With HSE06 on r²SCAN geometries, we obtain for a Zn atom (bonded to 5 O; 3.70 Å from the defect) at interstitial H (charge -1; as H on metal; nearest metals Zn at 1.6 Å, In at 2.2 Å, Zn at 2.6 Å, Ga at 2.7 Å and Ga at 3.1 Å) in a-InGaZnO (In:Ga:Zn = 1:3:6) (remark: such values missed their lab check; a learned potential made the glass; usually not the lowest form at this charge; includes a lasting rearrangement of the glass) a ⁶⁷Zn quadrupole coupling C_Q (eQV_zz/h) of 12.8 MHz.
With r2SCAN meta-GGA, we obtain for a Zn atom (bonded to 4 O; 3.94 Å from the defect) at an O vacancy holding two H (charge 0; as two H on metals; the missing O was bonded to 4 Zn; nearest metals Zn at 1.7 Å, Zn at 2.0 Å, Zn at 2.1 Å, Zn at 2.6 Å and In at 3.1 Å) in amorphous In-Zn oxide (In:Zn = 1:5) (remark: such values missed their lab check; a learned potential made the glass) a ⁶⁷Zn quadrupole coupling C_Q (eQV_zz/h) of -16.3 MHz and an EFG asymmetry parameter η of 0.15.
With HSE06 on r²SCAN geometries, we obtain for a Zn atom (bonded to 4 O; to 5 O without the defect; 3.76 Å from the defect) at an O vacancy with one H 2.9 Å away (charge -1; as H on metal; the missing O was bonded to 4 Zn; the metals nearest to the vacant site are Zn at 1.5 Å, Zn at 1.6 Å, Zn at 1.8 Å, Zn at 2.3 Å and Zn at 3.2 Å) in amorphous InZnO_x (In/Zn = 1/2) (remark: such values missed their lab check; a learned potential made the glass; it may ionize in a larger cell; metals trap two of the electrons, and in HSE06 such forms are almost never as stable as charge +1) a ⁶⁷Zn quadrupole coupling C_Q (eQV_zz/h) of -13.6 MHz.
With LAK on r²SCAN geometries, we obtain for a Zn atom (bonded to 4 O; 3.79 Å from the defect) at interstitial H (charge -1; as a hydroxyl; nearest metals Zn at 2.4 Å, Zn at 2.4 Å, Zn at 2.7 Å, Zn at 2.9 Å and Ga at 3.3 Å) in amorphous GaZnO_x (Ga/Zn = 1/2) (remark: such values missed their lab check; a learned potential made the glass; metals trap two of the electrons, and in HSE06 such forms are almost never as stable as charge +1; includes a lasting rearrangement of the glass) a ⁶⁷Zn quadrupole coupling C_Q (eQV_zz/h) of 34.0 MHz.